DFT results

* beta-SiC, $\mathrm{C_{Si}}$–$\mathrm{C_{Si}}$, 3C polytype, charge +1, spin 1/2, about Cs symmetry, nucleus: C with 1 C at 1.57 Å and 2 Si at 1.90 Å, with the most spin: hybrid DFT (HSE06) isotropic ¹³C hyperfine coupling a 100 MHz, axial ¹³C hyperfine coupling b (A∥ = a + 2b) 61.8 MHz, net spin on the atom (in its Voronoi cell) 0.678 electrons, net s spin on the atom (in its PAW sphere) 0.026 electrons, net p spin on the atom (in its PAW sphere) 0.347 electrons